Calculated properties

the first intermediate in the aqueous oxidation of the In-P bond of In(OH)2(H2O)-PH2 (a cluster model of InP) by H2O2 with H3O⁺, 3 further explicit waters, etchant at 1 mol/L, its parts already together, multistep oxidation; at this point: with the bond whole and no new group other than water on the metal after the oxidant has split by B3LYP-D4/C-PCM → In-P bond distance (bond to the leaving group) 2.600 Å